Simulation summary

Within r2SCAN+U, Pu3LaK2O12 (C2/m) is found to have a La quadrupolar coupling constant C_Q (absolute value) of 83.8 MHz and a frequency of the uppermost La NQR line of 17.8 MHz.
Within r2SCAN, Sn6InCo4 (I-42m) is found to have an In quadrupolar coupling constant C_Q (absolute value) of 56.7 MHz and a frequency of the uppermost In NQR line of 9.45 MHz.